Simulation summary

Calculations on the dissociation of adsorbed Ir(acac)3 into adsorbed Ir(acac)2 and adsorbed acac on Ir(111) (acac: acetylacetonate) with rev-vdW-DF2 (remark: the barrier may be far too high, as the path may not begin at the reactant's lowest pose; DFT didn't follow the whole path) yield an Ir-O separation at the saddle point for the dissociating bond of 2.05 angstrom, a ν‡ (magnitude of the imaginary frequency, fixed slab) of 87 cm⁻¹, a Bader charge on the adsorbate in the transition state (net) of -0.02 e and a ZPE correction to the forward barrier of -0.01 eV.